{"formula": "mu-Fe6Nb7", "xc": "r2SCAN", "maximum local magnetic moment [μ_B]": 2.44, "μ_0M [T]": 0.00, "magnitude of the spin polarisation P at the Fermi energy [%]": 0.00, "energy of the lowest non-ferromagnetic order relative to the ferromagnetic state [meV per magnetic atom]": -55}
{"formula": "MnLiF6", "sg": "R-3", "xc": "r2SCAN+rVV10", "theoretical density [g/cm3]": 3.42, "energy above the lowest-energy combination of other phases [meV/atom]": -4, "cohesive energy of the solid [eV/atom]": 3.80, "DOS at E_F [per eV per atom]": 0.28}
{"formula": "GeF3", "sg": "Fm-3m", "xc": "derived from HSE06, and from the study of self-trapping (r2SCAN, with the carrier's self-interaction removed), with any spin-orbit correction", "computed conduction band minimum relative to the small hole polaron level, with any spin-orbit correction to E_g [eV]": 2.79}
{"formula": "Sn2TiO6", "sg": "P-42_1m", "xc": "r2SCAN", "net magnetic moment μ [μ_B/atom]": 0.00}